The etch step (*O)3Si(CH3) + HF(g) + H2O(g) → (*O)2SiF(CH3) + *OH + H2O(g) (HF breaking the Si-O back bond, with H2O as the proton's relay) on α-cristobalite SiO2(101) with 4.9 single silanols per nm² (1.63 nm² cell) was studied in transition-state theory on HSE06-D3(BJ)//r²SCAN+rVV10 with a CCSD(T) cluster correction (remark: r2SCAN+rVV10 missed its lab check on barriers; the products lie above the transition state), where its log10(k/s⁻¹) for barrier crossing from the adsorbed state at 25 °C equals -15.6, its log10(k/s⁻¹) for barrier crossing from the adsorbed state at 250 °C equals -3.5 and its log10(k/s⁻¹) for barrier crossing from the adsorbed state at 600 °C equals 2.9.
Within transition-state theory on RPBE//r²SCAN+rVV10, the reaction Ge2H5* → GeH2* + GeH3* (decomposition of an adsorbed fragment; the group's GeH3 moves to a surface Ge atom that is three or more bonds from its site, and its Ge atom bonds to a surface Ge atom that is bonded to its site) at the two atoms of one dimer (Ge-Ge2H5 and Ge-H) on otherwise clean 1 ML Ge/Si(001)-(2×1) (2.36 nm² cell) (remark: r2SCAN+rVV10 missed its lab check on barriers; a lower path may exist; other bonds change too) is found to have a log10 of the rate constant in s⁻¹ at 400 °C of -1.6, a log10 of the rate constant in s⁻¹ at 600 °C of 2.1, a log10 of the rate constant in s⁻¹ at 800 °C of 4.3 and a log10 of the rate constant in s⁻¹ at 1000 °C of 5.9.